With ωB97M-V//ωB97X-D3(BJ), we obtain for the gas-phase dissociation Ru(C4H6)(CO)⁻ → Ru(C4H6)⁻ + CO (ligand: butadiene) (remark: not checked against measurements) a dissociation energy at 0 K of 2.66 eV.

Calculations on a Ga atom (with a share of the trapped electrons; neighbours O at 1.85, 1.88 and 1.89 Å; nearest metal Zn at 2.48 Å; 1.71 Å from the defect) at an O vacancy (charge 0; the missing O was bonded to 1 Ga and 2 Zn; nearest metals Zn at 1.6 Å, Ga at 1.7 Å, Zn at 1.8 Å, Zn at 2.7 Å and Zn at 3.3 Å) in a-InGaZnO4 with LAK ΔSCF on r²SCAN geometries (remark: not checked against measurements; a learned potential made the glass) yield a core-level Ga 2p binding-energy shift (relative to its element's mean in the defect-free film) of -0.43 eV.

Calculations on an ordered monolayer of the silanetriol C11H27NO3Si (O-H* + R-Si(OH)3 → O-Si(OH)2R* + H2O, R = 11-aminoundecyl) on α-cristobalite SiO2(101) with 4.9 single silanols per nm² (4.9 molecules per nm², 2 per cell) with optB88-vdW on rev-vdW-DF2 geometries (remark: this kind of calculation missed its lab check; such changes were mostly too negative; the silanes aren't cross-linked) yield a change in work function on coating (the step in the vacuum level, with no band bending) of -0.54 eV.

Calculations on a C atom (bonded to 3 H and Ga) of intact adsorbed GaMe3 on bare C54-TiSi2(001) (coverage 0.64 per nm²) with r²SCAN on r²SCAN+rVV10 geometries (remark: the thin slab distorts; the surface is metastable, as it has a lower form; at best metastable, as a reacted form is lower) yield a Bader charge of C (ground state) of -0.41 e, a Bader charge of C (with the core hole, counting its charge) of -1.23 e and an adsorbate's gain of Bader electrons with the core hole (which overstates the charge transfer) of 0.45.

With rev-vdW-DF2, we obtain for an adlayer of SiF on Si-terminated TaSi2(10-12) (1.53 nm² cell) a work function (0.7 per nm²) of 5.07 eV, a mean Bader charge per adsorbate (0.7 per nm²) of -0.30 e, a work function (2.0 per nm²) of 5.28 eV, a mean Bader charge per adsorbate (2.0 per nm²) of -0.27 e, a work function (3.9 per nm²) of 5.56 eV and a mean Bader charge per adsorbate (3.9 per nm²) of -0.25 e.

With hybrid DFT (HSE06), we obtain for ZrO2:Pr (6.25 cat%) in the monoclinic P21/c phase with compensating V_O on 1.56% of sites (no applied stress, one SQS realization with cell contents Zr30Pr2O63) (remark: not checked against measurements) a shortest edge of the pseudocubic cell of 5.176 Å, a middle edge of the pseudocubic cell of 5.234 Å and a longest edge of the pseudocubic cell of 5.345 Å.

Calculations on a near-interfacial V_Si center in a Si3N4-on-Si(001) stack (Si side of interface 2, 5.5 Å in, site bound to 4 Si) with TASK (remark: one site in one model; the same calculation in HSE06 missed its lab check) yield a transition level above valence band of Si (0/-1) of 0.94 eV.

With DFT-PBEsol, we obtain for layered hexagonal (held flat) GaN with Zn on 16.7% of the cation sites and Ti on 16.7% of the cation sites (stress-free, one quasi-random Ga32Zn8Ti8N48 cell) (remark: not checked against measurements) an energy relative to the wurtzite phase of 286.7 meV per formula unit.

With r²SCAN with semicore states, we obtain for an O atom (bonded to 3 In and 1 Ga at 1.85 to 2.23 Å) in amorphous In-Ga-Zn oxide (In:Ga:Zn = 10:1:1) (defect-free, quenched sample 4) (remark: such values missed their lab check; a learned potential made the glass) a quadrupole coupling C_Q of ¹⁷O of 2.08 MHz.

With B2GP-PLYP-D3(BJ)//ωB97X-D3(BJ), we obtain for the gas-phase ion-pair formation e⁻ + AlBr3(SMe2) → AlBr2(SMe2)⁺ + Br⁻ + e⁻ (remark: not checked against measurements) a thermochemical threshold energy at 0 K of 7.16 eV.

Calculations on the transition state of the gas-phase protolysis WF6 + HN(CH3)2 → W(N(CH3)2)F5 + HF (singlet path) with ωB97X-D3(BJ) yield a W-F distance (breaking bond) of 2.58 Å, a W-F Mayer bond order (breaking bond) of 0.23, a H-N distance (breaking bond) of 1.50 Å, a H-N Mayer bond order (breaking bond) of 0.20, a W-N distance (forming bond) of 2.06 Å and a W-N Mayer bond order (forming bond) of 0.96.

With DFT (r2SCAN), we obtain for interstitial He in Rh in Fm-3m (most stable site, He next to 6 Rh, He taken from He gas) (remark: not checked against measurements) a solution energy (without zero-point energy) of 5.10 eV and a solution energy (with zero-point energy) of 5.19 eV.